First-principles data

When monoclinic ordered AuGaSe₀.₅S₁.₅ [C2] is calculated with r²SCAN, the mass per unit volume is 6.56 g cm⁻³.